Calculated properties

Crystal	Case	Theory	Remark	Result
Pt(CH₂CHCH₂) on Pt(111)	-	optB88-vdW//rev-vdW-DF2	the same calculation in rev-vdW-DF2 missed its lab check	E_f [reference phases: Pt(s), CH₄(g), H₂(g)] 2.40 eV
InGaZnO₄ in the amorphous state	Zn atom (bonded to 4 O; 3.43 Å from the defect) at an O vacancy holding one H (charge +1; as H on metal; the missing O was bonded to 2 Ga and 1 Zn; nearest metals Zn at 2.2 Å, Ga at 2.2 Å, Ga at 2.4 Å, Zn at 2.8 Å and Ga at 3.2 Å)	DFT (r2SCAN)	not checked against measurements; a learned potential made the glass; without the cell's charged background, about 0.2 eV higher per unit of positive charge; with the core hole its sign may differ	initial-state Zn 1s core-level shift (CLS) from the mean Zn binding energy in the defect-free film 0.21 eV; Zn 1s BE shift (initial state only, same atom, defective minus pristine) 0.20 eV
In(OH)₂⁺ → In(OH)⁺ + OH (gas phase)	-	ωB97M-V//ωB97X-D3(BJ)	not checked against measurements	D(0 K) 3.13 eV
uncovered (111) face of iridium	surface Ir atom (bonded to 9 Ir, and to Si of the adsorbate; 0.1 Å above the adsorbate-free surface's top heavy atom) beside reacted SiH3 (split into SiH (on Ir) and 2 × H (on Ir)), coverage 0.98 per nm²	PBEsol ΔSCF on r2SCAN+rVV10 geometries	its lab check passed, but had no case like this; other products may be lower	Fermi-referenced Ir 4f7/2 XPS binding energy calibrated to a single measured peak 60.43 eV; Ir 4f7/2 relative binding energy (substrate line set to zero) -0.38 eV
V_O+NH near the interface of amorphous SiO₂ on amorphous InGaZnO₄	1.2 Å into the amorphous InGaZnO4 from interface 2	hybrid DFT (HSE06)	one site in one model; not checked against measurements	BE relative to a free NH radical (positive = bound), charge state +1 initial and final 3.15 eV; BE relative to a free NH radical (positive = bound), charge state 0 initial and final 4.62 eV; NH binding energy Eb (vs. free radical, EF at the a-InGaZnO₄ CBM, positive = bound) 4.62 eV
the aqueous cleavage of the Si-N bond of Si(NH2)3-N(SiH3)2 (a cluster model of silicon nitride) by HCl	3 further explicit waters, etchant at 1 mol/L, its parts already together, direct path with no adduct	ωB97M-V/SMD//B3LYP-D4	this method missed its lab check; probably overstates the barrier, as another protonated group would leave first; ωB97M-V's Si-N barriers are far below those from measured etch rates	ΔE‡_elec(gas) contribution to ΔG‡ (25 °C) 122.9 kJ mol⁻¹; continuum solvation term of the activation Gibbs energy ΔG‡ at 25 °C 73.9 kJ mol⁻¹; contribution of the zero-point energy change to the free energy of activation at 25 °C -26.1 kJ mol⁻¹; thermal enthalpy component of the free energy barrier at 25 °C 5.3 kJ mol⁻¹; −TΔS contribution to ΔG‡ at 25 °C -11.1 kJ mol⁻¹
wz-CoO(0001) with 5.7 bridging OH nm⁻², as a model of the native oxide on cobalt	reaction Ru(EtCp)2 → C14H17Ru* + H* (by C-H scission, and then H2O leaves to the gas, taking the surface's OH with it; Ru(EtCp)2 = bis(ethylcyclopentadienyl)ruthenium), 1.40 nm² cell, gas at 10 Pa	transition-state theory on optB88-vdW//r2SCAN+rVV10	not checked against measurements; other bonds change too; this method nearly closes the oxide's gap	−kB d ln k_des/d(1/T) of the gaseous product at 250 °C 1.08 eV; decadic logarithm of the rate constant for release of the gaseous product from the surface in s⁻¹ at 250 °C 7.0
m-phase ZrO₂ (P21/c), uncompensated V_O site fraction 1.56%	clamped to the polar phase's (111) plane at +2% biaxial strain, in its own lowest orientation, Zr32O63 cell	r2SCAN+rVV10	-	calculated density 6.019 g/cm^3; effective polar phonon frequency 342 cm-1
(101) face of α-cristobalite (SiO₂) bearing 4.9 single silanol groups per square nanometre	ordered monolayer of the silanetriol C6H8O3Si (O-H* + R-Si(OH)3 → O-Si(OH)2R* + H2O, R = phenyl), 4.9 molecules per nm², 2 per cell	optB88-vdW on rev-vdW-DF2 geometries	this kind of calculation missed its lab check; such changes were mostly too negative; the silanes aren't cross-linked; includes a rearrangement of the surface	ΔΦ (vacuum level shift, no band bending) -0.57 eV
amorphous multicomponent oxide with In, Ga and Zn cations in a mole ratio of 3:1:2	O atom (bonded to 3 In and 1 Ga; 2.97 Å from the defect) at an O vacancy holding one H (charge -1; as H on metal; the missing O was bonded to 3 In; nearest metals In at 1.5 Å, In at 2.2 Å, Ga at 2.5 Å, In at 2.7 Å and In at 3.5 Å)	LAK on r2SCAN geometries	such values missed their lab check; a learned potential made the glass; it may ionize in a larger cell; metals trap two of the electrons, and in HSE06 such forms are almost never as stable as charge +1; includes a lasting rearrangement of the glass	¹⁷O QCC (C_Q) 2.51 MHz
Sn_Ta substitutional defect in amorphous Ta₄N₅	mean over sites	DFT (r2SCAN)	not checked against measurements; a learned potential made the glass; only 2 sites gave a value; sites were chosen for an easy hop of the host's atom	Eb(solute–V_Ta), neighbouring pair, positive for attraction 0.59 eV
amorphous In-Ga-O with In:Ga = 2:1	O atom (bonded to 3 In and 1 Ga; 3.03 Å from the defect) at interstitial H (charge +1; as a hydroxyl; nearest metals Ga at 2.5 Å, Ga at 2.6 Å, Ga at 2.6 Å, In at 2.8 Å and In at 2.9 Å)	HSE06 on r2SCAN geometries	such values missed their lab check; a learned potential made the glass	¹⁷O QCC (C_Q) -2.98 MHz